Simulation summary

Formula, Symmetry, Theory, Result
monoclinic Ba₂Sr₇Ca₃, "P2/m, No. 10", r2SCAN meta-GGA, orbital-resolved DOS at EF for Ba 5d (eV⁻¹ per Ba atom) 0.69; orbital-resolved DOS at EF for Sr 4d (eV⁻¹ per Sr atom) 0.50; orbital-resolved DOS at EF for Ca 3d (eV⁻¹ per Ca atom) 0.37
orthorhombic Ta₃Nb₁₃, "Amm2, No. 38", r2SCAN meta-GGA, orbital-resolved DOS at EF for Ta 5d (eV⁻¹ per Ta atom) 1.17; orbital-resolved DOS at EF for Nb 4d (eV⁻¹ per Nb atom) 1.15
InTe5, Cm, r2SCAN+rVV10, orbital-resolved DOS at EF for In 5s (eV⁻¹ per In atom) 0.051; orbital-resolved DOS at EF for In 5p (eV⁻¹ per In atom) 0.11; orbital-resolved DOS at EF for Te 5s (eV⁻¹ per Te atom) 0.032; orbital-resolved DOS at EF for Te 5p (eV⁻¹ per Te atom) 0.66
monoclinic Sc₃Te, "P2₁/m, No. 11", r2SCAN meta-GGA, orbital-resolved DOS at EF for Sc 3d (eV⁻¹ per Sc atom) 0.61; orbital-resolved DOS at EF for Te 5s (eV⁻¹ per Te atom) 0.006; orbital-resolved DOS at EF for Te 5p (eV⁻¹ per Te atom) 0.054
orthorhombic Ca₃Ni₂Sn₂, "Pbcm, No. 57", r2SCAN meta-GGA, orbital-resolved DOS at EF for Ca 3d (eV⁻¹ per Ca atom) 0.23; orbital-resolved DOS at EF for Ni 3d (eV⁻¹ per Ni atom) 0.50; orbital-resolved DOS at EF for Sn 5s (eV⁻¹ per Sn atom) 0.020; orbital-resolved DOS at EF for Sn 5p (eV⁻¹ per Sn atom) 0.46
rhombohedral La₂Ir₅B₂, "R3̄m, No. 166", r2SCAN meta-GGA, orbital-resolved DOS at EF for La 5d (eV⁻¹ per La atom) 0.24; orbital-resolved DOS at EF for La 4f (eV⁻¹ per La atom) 0.043; orbital-resolved DOS at EF for Ir 5d (eV⁻¹ per Ir atom) 0.26; orbital-resolved DOS at EF for B 2p (eV⁻¹ per B atom) 0.17
cubic SrNi₄Bi₁₂, "Im3̄, No. 204", r2SCAN+rVV10, orbital-resolved DOS at EF for Sr 4d (eV⁻¹ per Sr atom) 0.26; orbital-resolved DOS at EF for Ni 3d (eV⁻¹ per Ni atom) 0.63; orbital-resolved DOS at EF for Bi 6s (eV⁻¹ per Bi atom) 0.061; orbital-resolved DOS at EF for Bi 6p (eV⁻¹ per Bi atom) 0.41
orthorhombic Y₂Fe₂RhIr₂B₄, "Fmmm, No. 69", r2SCAN meta-GGA, orbital-resolved DOS at EF for Y 4d (eV⁻¹ per Y atom) 0.48; orbital-resolved DOS at EF for Fe 3d (eV⁻¹ per Fe atom) 1.04; orbital-resolved DOS at EF for Rh 4d (eV⁻¹ per Rh atom) 0.35; orbital-resolved DOS at EF for Ir 5d (eV⁻¹ per Ir atom) 0.35; orbital-resolved DOS at EF for B 2p (eV⁻¹ per B atom) 0.20
tetragonal YAuBi₂, "P4/nmm, No. 129", r2SCAN+rVV10, orbital-resolved DOS at EF for Y 4d (eV⁻¹ per Y atom) 0.31; orbital-resolved DOS at EF for Au 5d (eV⁻¹ per Au atom) 0.054; orbital-resolved DOS at EF for Bi 6s (eV⁻¹ per Bi atom) 0.030; orbital-resolved DOS at EF for Bi 6p (eV⁻¹ per Bi atom) 0.37
trigonal Sc₂Pt₃In, "P3̄m1, No. 164", r2SCAN meta-GGA, orbital-resolved DOS at EF for Sc 3d (eV⁻¹ per Sc atom) 0.45; orbital-resolved DOS at EF for Pt 5d (eV⁻¹ per Pt atom) 0.28; orbital-resolved DOS at EF for In 5s (eV⁻¹ per In atom) 0.074; orbital-resolved DOS at EF for In 5p (eV⁻¹ per In atom) 0.40
trigonal LaScZn₂Ga₂, "P3̄m1, No. 164", r2SCAN meta-GGA, orbital-resolved DOS at EF for La 5d (eV⁻¹ per La atom) 1.22; orbital-resolved DOS at EF for La 4f (eV⁻¹ per La atom) 0.060; orbital-resolved DOS at EF for Sc 3d (eV⁻¹ per Sc atom) 0.95; orbital-resolved DOS at EF for Zn 3d (eV⁻¹ per Zn atom) 0.021; orbital-resolved DOS at EF for Ga 4s (eV⁻¹ per Ga atom) 0.009; orbital-resolved DOS at EF for Ga 4p (eV⁻¹ per Ga atom) 0.34
monoclinic Mg₂Pd₂Au₃, "C2/m, No. 12", r2SCAN meta-GGA, orbital-resolved DOS at EF for Pd 4d (eV⁻¹ per Pd atom) 0.21; orbital-resolved DOS at EF for Au 5d (eV⁻¹ per Au atom) 0.070
tetragonal Ti₆CuGa, "P4/mmm, No. 123", r2SCAN meta-GGA, orbital-resolved DOS at EF for Ti 3d (eV⁻¹ per Ti atom) 1.02; orbital-resolved DOS at EF for Cu 3d (eV⁻¹ per Cu atom) 0.17; orbital-resolved DOS at EF for Ga 4s (eV⁻¹ per Ga atom) 0.007; orbital-resolved DOS at EF for Ga 4p (eV⁻¹ per Ga atom) 0.091
HfNbMo6, Amm2, r2SCAN meta-GGA, orbital-resolved DOS at EF for Hf 5d (eV⁻¹ per Hf atom) 0.36; orbital-resolved DOS at EF for Nb 4d (eV⁻¹ per Nb atom) 0.37; orbital-resolved DOS at EF for Mo 4d (eV⁻¹ per Mo atom) 0.46
orthorhombic TiW₅, "Cmmm, No. 65", r2SCAN meta-GGA, orbital-resolved DOS at EF for Ti 3d (eV⁻¹ per Ti atom) 0.60; orbital-resolved DOS at EF for W 5d (eV⁻¹ per W atom) 0.36
rhombohedral TlEuS₂, "R3̄m, No. 166", r2SCAN+rVV10, orbital-resolved DOS at EF for Tl 6s (eV⁻¹ per Tl atom) 0.14; orbital-resolved DOS at EF for Tl 6p (eV⁻¹ per Tl atom) 0.031; orbital-resolved DOS at EF for Eu 5d (eV⁻¹ per Eu atom) 0.070; orbital-resolved DOS at EF for Eu 4f (eV⁻¹ per Eu atom) 1.60; orbital-resolved DOS at EF for S 3p (eV⁻¹ per S atom) 0.37
rhombohedral Na₅Ce₃Se₈, "R3̄m, No. 166", r2SCAN+rVV10, orbital-resolved DOS at EF for Ce 5d (eV⁻¹ per Ce atom) 0.006; orbital-resolved DOS at EF for Ce 4f (eV⁻¹ per Ce atom) 4.87; orbital-resolved DOS at EF for Se 4p (eV⁻¹ per Se atom) 0.005
monoclinic Ca₄Pd₂Au₅, "P2/m, No. 10", r2SCAN meta-GGA, orbital-resolved DOS at EF for Ca 3d (eV⁻¹ per Ca atom) 0.24; orbital-resolved DOS at EF for Pd 4d (eV⁻¹ per Pd atom) 0.14; orbital-resolved DOS at EF for Au 5d (eV⁻¹ per Au atom) 0.052
orthorhombic SrRhO₃, "Pnma, No. 62", r2SCAN meta-GGA, orbital-resolved DOS at EF for Sr 4d (eV⁻¹ per Sr atom) 0.047; orbital-resolved DOS at EF for Rh 4d (eV⁻¹ per Rh atom) 1.09; orbital-resolved DOS at EF for O 2p (eV⁻¹ per O atom) 0.29
Rh6GaAl5, Cmmm, r2SCAN meta-GGA, orbital-resolved DOS at EF for Rh 4d (eV⁻¹ per Rh atom) 0.31; orbital-resolved DOS at EF for Ga 4s (eV⁻¹ per Ga atom) 0.006; orbital-resolved DOS at EF for Ga 4p (eV⁻¹ per Ga atom) 0.14; orbital-resolved DOS at EF for Al 3p (eV⁻¹ per Al atom) 0.13
Y2Ni4CuGa3, P-4m2, r2SCAN meta-GGA, orbital-resolved DOS at EF for Y 4d (eV⁻¹ per Y atom) 0.70; orbital-resolved DOS at EF for Ni 3d (eV⁻¹ per Ni atom) 0.53; orbital-resolved DOS at EF for Cu 3d (eV⁻¹ per Cu atom) 0.13; orbital-resolved DOS at EF for Ga 4s (eV⁻¹ per Ga atom) 0.042; orbital-resolved DOS at EF for Ga 4p (eV⁻¹ per Ga atom) 0.47
tetragonal Sc₅P₄O, "I4, No. 79", r2SCAN meta-GGA, orbital-resolved DOS at EF for Sc 3d (eV⁻¹ per Sc atom) 0.32; orbital-resolved DOS at EF for P 3p (eV⁻¹ per P atom) 0.059; orbital-resolved DOS at EF for O 2p (eV⁻¹ per O atom) 0.031
MgFeGa4, Pmma, r2SCAN meta-GGA, orbital-resolved DOS at EF for Fe 3d (eV⁻¹ per Fe atom) 0.58; orbital-resolved DOS at EF for Ga 4s (eV⁻¹ per Ga atom) 0.030; orbital-resolved DOS at EF for Ga 4p (eV⁻¹ per Ga atom) 0.16
hexagonal La₆FeIn₂, "P6̄2m, No. 189", r2SCAN meta-GGA, orbital-resolved DOS at EF for La 5d (eV⁻¹ per La atom) 0.59; orbital-resolved DOS at EF for La 4f (eV⁻¹ per La atom) 0.068; orbital-resolved DOS at EF for Fe 3d (eV⁻¹ per Fe atom) 0.32; orbital-resolved DOS at EF for In 5s (eV⁻¹ per In atom) 0.011; orbital-resolved DOS at EF for In 5p (eV⁻¹ per In atom) 0.33